Simulation summary

Calculations on Pt9Cu3B5 (space group P-62m, No. 189) with HSE06 hybrid DFT yield a density of electronic states g(E) within roughly 0.4 eV on either side of the Fermi level of 0.185 states/eV per atom. Calculations on neutral Pd on the Pt site in Sc2PtPd (space group Fm-3m, No. 225) (simulation box of 32 atoms) with optB88-vdW yield a density of electronic states g(E) within roughly 0.4 eV on either side of the Fermi level of 0.698 states/eV per atom. With optB88-vdW, we obtain for Bi substituting for Pt in Pt3In2 (space group P63/mmc) (1 in 24) a density of electronic states g(E) within roughly 0.4 eV on either side of the Fermi level of 0.292 states/eV per atom. With AM05, we obtain for Ti2IrAl3 (space group P6_3/mmc, No. 194) a density of electronic states g(E) within roughly 0.4 eV on either side of the Fermi level of 0.968 states/eV per atom, a degree of spin polarisation around E_F of -0.54 % and a max. atomic spin moment m_s of 0.330 μ_B. Calculations on Al substituting for Si (5-fold site) in Ca2Pt4GaSi3 (space group C222) (1 in 9) with rev-vdW-DF2 yield a density of electronic states g(E) within roughly 0.4 eV on either side of the Fermi level of 0.470 states/eV per atom. With TM, we obtain for Pb substituting for Si (site 5 of 6) in Si3GeSn2 (space group P3m1) (1 in 18) a density of electronic states g(E) within roughly 0.4 eV on either side of the Fermi level of 0.193 states/eV per atom. With MS-PBEl, we obtain for Ag substituting for Ir in IrPd3Al4 (space group R3, No. 146) (1/4 substitution) a density of electronic states g(E) within roughly 0.4 eV on either side of the Fermi level of 0.333 states/eV per atom. With r2SCAN meta-GGA, we obtain for Fe substituting for Ni in Pt5NiP (space group P4/mmm, No. 123) (1/4 substitution) a density of electronic states g(E) within roughly 0.4 eV on either side of the Fermi level of 0.571 states/eV per atom, a degree of spin polarisation around E_F of -31.26 % and a max. atomic spin moment m_s of 3.689 μ_B. Calculations on As substituting for S (site 1 of 4) in W3SnS4Se4 (space group Pm, No. 6) (1/8 substitution) with rVV10 yield a density of electronic states g(E) within roughly 0.4 eV on either side of the Fermi level of 0.385 states/eV per atom. With v2-sregTM, we obtain for Te6As3P5 (space group Pm, No. 6) a density of electronic states g(E) within roughly 0.4 eV on either side of the Fermi level of 0.207 states/eV per atom. With DFT (PBEsol), we obtain for a neutral vacant C site in SrHfB2C2 (space group P-3m1, No. 164) (simulation box of 24 atoms) a density of electronic states g(E) within roughly 0.4 eV on either side of the Fermi level of 0.280 states/eV per atom. Calculations on YPd2Si2 (space group I4/mmm) with r2SCAN meta-GGA yield a density of electronic states g(E) within roughly 0.4 eV on either side of the Fermi level of 0.466 states/eV per atom. With r2SCAN meta-GGA, we obtain for HfTiF6 (space group Fm-3m, No. 225) (remark: doubtful: the run may have ended in a false, metastable or unconverged electronic or spin state) a density of electronic states g(E) within roughly 0.4 eV on either side of the Fermi level of 0.471 states/eV per atom and a degree of spin polarisation around E_F of 100 %. With DFT (PBEsol), we obtain for Hf substituting for Zr (site 3 of 7) in Zr7TaC4N4 (space group Pm, No. 6) (1/21 substitution) a density of electronic states g(E) within roughly 0.4 eV on either side of the Fermi level of 0.318 states/eV per atom. Calculations on Mn3CrFe3Co4Si5 (space group R3m, No. 160) with r2SCAN meta-GGA (remark: doubtful) yield a density of electronic states g(E) within roughly 0.4 eV on either side of the Fermi level of 0.465 states/eV per atom, a degree of spin polarisation around E_F of 60.81 %, a max. atomic spin moment m_s of 2.985 μ_B and a mixing enthalpy with respect to R3m Mn3Cr5Fe3Si5 and R3m Mn3Fe3Co5Si5 of 2.144 meV atom⁻¹. Calculations on Cd substituting for Mn in CrMn2Si (space group Fm-3m, No. 225) (1/16 substitution) with r2SCAN meta-GGA yield a density of electronic states g(E) within roughly 0.4 eV on either side of the Fermi level of 0.657 states/eV per atom. With HSE06 hybrid DFT, we obtain for Y3Ag2Al (space group C2/m, No. 12) a density of electronic states g(E) within roughly 0.4 eV on either side of the Fermi level of 0.578 states/eV per atom. With DFT (PBEsol), we obtain for Zn substituting for Nb (site 3 of 3) in BaNb7O9 (space group P4/mmm, No. 123) (1/14 substitution) a density of electronic states g(E) within roughly 0.4 eV on either side of the Fermi level of 0.315 states/eV per atom. With r2SCAN meta-GGA, we obtain for Mo substituting for Ta in TaVN (space group P3m1, No. 156) (1/9 substitution) a density of electronic states g(E) within roughly 0.4 eV on either side of the Fermi level of 0.548 states/eV per atom. Calculations on a neutral vacant Au site (next to 6 Ag and 7 Au) in PtAu8Ag6 (space group R-3, No. 148) (simulation box of 30 atoms) with DFT-LDA yield a density of electronic states g(E) within roughly 0.4 eV on either side of the Fermi level of 0.282 states/eV per atom. With HSE06 hybrid DFT, we obtain for Sr2Ru2As2N (space group C2/m) a density of electronic states g(E) within roughly 0.4 eV on either side of the Fermi level of 0.384 states/eV per atom. Calculations on a neutral Ga-on-Ru antisite in MgSc4RuGa2 (space group R-3m) (32-atom cell) with vdW-DF-cx yield a density of electronic states g(E) within roughly 0.4 eV on either side of the Fermi level of 0.457 states/eV per atom. With DFT (PBEsol), we obtain for neutral Nb on the Mo site (next to 6 Se) in a sheet of NbMo2SSe5 (simulation box of 27 atoms) a density of electronic states g(E) within roughly 0.4 eV on either side of the Fermi level of 0.416 states/eV per atom. Calculations on Mg2YAg (space group F-43m) with DFT (PBEsol) yield a density of electronic states g(E) within roughly 0.4 eV on either side of the Fermi level of 0.600 states/eV per atom. With mBEEF, we obtain for Sn substituting for Sb in Zr5Sb3As (space group P6_3/mcm, No. 193) (1/12 substitution) a density of electronic states g(E) within roughly 0.4 eV on either side of the Fermi level of 0.507 states/eV per atom. With HSE12s, we obtain for P substituting for S (4-fold site) in covellite CuS (space group P63/mmc) (5.56% P) a density of electronic states g(E) within roughly 0.4 eV on either side of the Fermi level of 0.237 states/eV per atom. With HSE12s, we obtain for a neutral vacant Sn site in Ag2SnGeTe4 (space group Fmm2, No. 42) (simulation box of 32 atoms) a density of electronic states g(E) within roughly 0.4 eV on either side of the Fermi level of 0.328 states/eV per atom. With r2SCAN meta-GGA, we obtain for Sn4S5 (space group I4/m, No. 87) a density of electronic states g(E) within roughly 0.4 eV on either side of the Fermi level of 0.371 states/eV per atom. With TM, we obtain for Sn2Si9C (space group P3m1, No. 156) a density of electronic states g(E) within roughly 0.4 eV on either side of the Fermi level of 0.168 states/eV per atom. Calculations on Rh substituting for Fe (site 1 of 2) in 6H-BaFeO3 (space group P6_3/mmc, No. 194) (1/6 substitution) with DFT (PBEsol) yield a density of electronic states g(E) within roughly 0.4 eV on either side of the Fermi level of 0.365 states/eV per atom, a degree of spin polarisation around E_F of -37.60 %, a total spin moment m_s of the cell of 16.64 μ_B and a max. atomic spin moment m_s of 3.372 μ_B. With DFT (PBEsol), we obtain for YbNi2B2C (space group I4/mmm) a density of electronic states g(E) within roughly 0.4 eV on either side of the Fermi level of 1.698 states/eV per atom. Calculations on Pt substituting for Ni (next to 6 Au and 6 Ni) in Ni7Au2 (space group P-31m) (1 in 21) with HSE06 hybrid DFT yield a density of electronic states g(E) within roughly 0.4 eV on either side of the Fermi level of 0.309 states/eV per atom, a degree of spin polarisation around E_F of -39.24 % and a max. atomic spin moment m_s of 1.054 μ_B.